compound  symmetry  method  net magnetic moment [μB per atom]
Co2PtNi2  R-3m  r²SCAN  1.13